Simulation summary

PBE+D4 run on Zn4MgS5 (space group R3m), biaxially strained by -1.5% in the (0001) plane finished: average electron effective mass = 0.18 m_0
DFT (LDA) run on BiSbS3, sheet finished: average electron effective mass = 0.14 m_0
DFT-r2SCAN run on cubic sodium tungstate (remark: doubtful) finished: average electron effective mass = 4.85 m_0
DFT-PBEsol run on BiCa2H (space group P-6m2), at a pressure of 6 GPa finished: average electron effective mass = 1.10 m_0
DFT-PBEsol run on HfGeO4 (space group Cmmm) finished: average electron effective mass = 0.33 m_0
DFT-r2SCAN run on titanium dioxide(B) (space group C2/m) finished: average electron effective mass = 2.11 m_0 [experiment: TiO2 (anatase, I41/amd): electron mass 1 m_e (smallest effective mass, slightly oxygen-deficient)]
DFT-PBEsol run on B5P3As2 (space group R3m), biaxially strained by +1% in the (0001) plane finished: average electron effective mass = 0.33 m_0
DFT-PBE run on AlScN2 (space group R-3m), biaxially strained by +1.2% in the (10-10) plane (remark: doubtful) finished: average electron effective mass = 0.37 m_0
r²SCAN+D3(BJ) run on Sn2SSe3 (space group P-3m1), +1% biaxial strain in the (0001) plane finished: average electron effective mass = 0.36 m_0
DFT-PBEsol run on Li8SnO6 (space group R-3) finished: average electron effective mass = 0.57 m_0
DFT-PBE run on Zn3MgTe4 (space group P3m1), lattice parameters set to CdZn3Te4 values finished: average electron effective mass = 0.09 m_0
PBE+rVV10L run on HfSi5N8 (space group I-4) finished: average electron effective mass = 0.48 m_0